Calculated properties

According to r2SCAN shifted to the HSE06 gap+SOC, Rb2Pb(SeO3)2 (R-3m) has a direct absorption onset at α = 1 μm⁻¹ of 4.45 eV, a theoretical absorption onset relative to the band gap of 0.45 eV, a direct absorption onset at α = 10 μm⁻¹ of 4.54 eV, an optical absorption coefficient for vertical transitions at a wavelength of 589 nm of 0.00 per μm and an ideal solar cell efficiency for a 0.5 μm thick absorber with direct absorption only of 0.0 %.